Simulation summary

gaseous SiH3(iPr-amd), name: (N,N'-diisopropylacetamidinato)silane by G0W0@ωB97X-D3(BJ)//ωB97X-D3(BJ) (remark: not checked against measurements) → binding energy of occupied level 21 (counted from the highest, with levels of like energy grouped) 20.2 eV, binding energy of occupied level 22 (counted from the highest, with levels of like energy grouped) 22.3 eV, binding energy of occupied level 23 (counted from the highest, with levels of like energy grouped) 23.7 eV, binding energy of occupied level 24 (counted from the highest, with levels of like energy grouped) 25.0 eV, binding energy of occupied level 25 (counted from the highest, with levels of like energy grouped) 27.0 eV, binding energy of occupied level 26 (counted from the highest, with levels of like energy grouped) 29.1 eV
ZnF2(110) with one added ZnF2 unit, reaction Zn(OCH3)* + F* + CH3OH(g) → Zn(OCH3)2* + HF(g) at the added Zn atom (originally bonded to 5 F), 1.65 nm² cell by RPBE//r²SCAN+rVV10 (remark: not checked against measurements) → reaction energy of the ligand's uptake 0.46 eV